Within r2SCAN-D4//ωB97X-D3(BJ), electron-induced dipolar dissociation (DD) of an isolated Sr(OH) molecule into Sr⁺ and [OH]⁻ (remark: not checked against measurements) is found to have a thermodynamic threshold (T = 0 K) of 8.14 eV.

A neutral B atom on Ga's site in clean GaN(000-1)-(2×2) with Ga adatoms (1.05 nm² cell) was studied in r2SCAN+rVV10 (remark: this method missed its lab check), where its segregation energy from the sixth atomic layer to an adatom's place (negative if favourable) equals -0.68 eV, its 6th-to-2nd-layer segregation energy, negative when segregation is favoured equals -0.83 eV and its E(layer 4) − E(layer 6) equals -0.24 eV.

Within r2SCAN+rVV10, a wurtzite-phase Al0.67Sc0.33N (0001) layer between two grounded Al-terminated RhAl (001) contacts (8 cation planes thick, ordered alloy with zigzag chains of the rarer cation, CsCl-type RhAl strained to fit the film, abrupt single-domain model) (remark: the same calculation in HSE06 missed its lab check; the electrode is strained by up to 5.3%) is found to have an EC − EF at the interface that the polarisation points away from of 0.42 eV, an n-type SBH (polarization into the interface) of 1.54 eV, a hole barrier height for polarization directed away from the interface of 3.02 eV and a hole barrier height for polarization directed toward the interface of 1.90 eV.

wurtzite GaN with Mg on 25% of the cation sites and Ti on 25% of the cation sites (stress-free, one quasi-random Ga24Mg12Ti12N48 cell) was studied in r2SCAN+rVV10, where its average Born effective charge of N perpendicular to the c axis equals -2.75 e and its mean Born effective charge of nitrogen parallel to the c axis equals -2.89 e.

Within ωB97M-V//ωB97X-D3(BJ), gaseous TiCl2Br (name: bromodichlorotitanium) (remark: unsure, as CCSD(T) disagrees) is found to have a vertical IP of 9.35 eV.

Within r2SCAN+rVV10, single Ru atom on free-standing ML 1H-MoS2 with one empty S column (remark: not checked against measurements) is found to have an energy barrier for passing through the monolayer from the landing site of 2.73 eV.

Within ωB97M-V//ωB97X-D3(BJ), gaseous Co(OAc)⁻ (rearranged, anion of: (acetato)cobalt) is found to have a spin multiplicity of the lowest electronic state of 4.

Within harmonic transition-state theory on RPBE//rev-vdW-DF2, the dissociation of adsorbed Ta(NH3)Cl to adsorbed TaCl and NH3 on N-terminated ε-TaN(10-11) is found to have a log10(kf/s⁻¹) at 200 °C of 6.5, a log10(kf/s⁻¹) at 300 °C of 7.5, a log10(kf/s⁻¹) at 400 °C of 8.3 and a log10 kb (s⁻¹ per site, unit coverages) at 300 °C of 4.0.

Within r2SCAN-D4/SMD//B3LYP-D4, the reaction HF + SiCl(OH)3 → HCl + SiF(OH)3 in aqueous solution (undissociated molecules at 1 mol/L in pure water, no explicit solvent) (remark: checked against only a few measurements; the continuum hydrates HF too weakly) is found to have a ΔrG(25 °C) of -45.6 kJ mol⁻¹.

Within HSE06+D3(BJ)//r2SCAN+rVV10, a 2-atom rhodium nucleus on the surface of monolayer MoSe2 (lowest form found, unreacted with the surface) (remark: the same calculation in r2SCAN+rVV10 missed its lab check; rests on an intact structure that is metastable against reacting with the surface) is found to have a cluster binding energy per atom vs. separated adatoms on the surface (positive = bound) of 0.20 eV, an adatom detachment energy (one atom, final state an isolated adatom) of 0.40 eV and an average energy per atom needed to remove all atoms of the cluster from the surface to vacuum as free atoms of 2.70 eV.

Within PBEsol ΔSCF on r2SCAN+rVV10 geometries, a surface O atom (bonded to Ga, and to C of the adsorbate; 0.3 Å above the adsorbate-free surface's top heavy atom) beside intact adsorbed C2H4 on bare a-InGaZnO4 surface (coverage 0.86 per nm²) (remark: its lab check passed, but had no case like this; one small patch, and a learned potential made the glass; a bond of the surface opens) is found to have an O 1s BE (vs. E_vac of the adsorbate-free surface, one-point calibration to experiment) of 536.63 eV and an O 1s BE shift from the substrate signal of 0.55 eV.

Within r2SCAN + Boltzmann transport with a constant mean free path, Zr2Ni2In (space group P4/mbm) (r2SCAN structure) (remark: this method missed its lab check; so anisotropic that a polycrystal's value can lie far from the mean) is found to have a single-band carrier concentration at 295 K from the absolute value of the mean RH of 1.69 ×10²² cm⁻³ and a Hall mobility μH at 295 K per nanometer of mean free path of 2.38 cm²/(V s).

Within DFT (r2SCAN), silver at the coincidence-lattice interface of copper (111) with the titanium-terminated (111) face of TiN (most stable interstitial site, one solute atom per 0.66 nm², matched at 4:3 surface cells, rotated by 30°, TiN strained by -2.4% and -2.4%) (remark: not checked against measurements; an idealized interface, with no sites tried inside the TiN) is found to have a solute binding energy relative to a substitutional site in bulk Cu, negative if bound of 1.35 eV.

A Hf atom (in a molecule with no bond to the surface; bonded to 4 N) of intact adsorbed Hf(NEt2)4 on α-cristobalite SiO2(101) with 4.9 Q³ silanols/nm² (coverage 0.61 per nm²) was studied in r2SCAN+rVV10 (remark: at best metastable, as a reacted form is lower), where its Hf-N bond length (min) equals 2.05 angstrom, its longest Hf–N bond length equals 2.07 angstrom and its height along the surface normal, measured from the adsorbate-free slab's topmost heavy atom equals 3.1 angstrom.

Within DFT (r2SCAN), F bound to the Ir vacancy in iridium oxide (space group P42/mnm) (remark: not checked against measurements) is found to have a log₁₀ cv for 50% F trapping at 100 °C (cv in vacancies per host atom) of -19.1, a log₁₀ cv for 50% F trapping at 400 °C (cv in vacancies per host atom) of -10.8 and a log₁₀ cv for 50% F trapping at 800 °C (cv in vacancies per host atom) of -6.9.

Within optB86b-vdW on r2SCAN geometries, Ge incorporated on the Cu sublattice (Ge_Cu) in copper dialuminide (space group I4/mcm) (remark: not checked against measurements) is found to have a Ge impurity formation energy, referenced to bulk Ge and bulk Cu of 0.99 eV.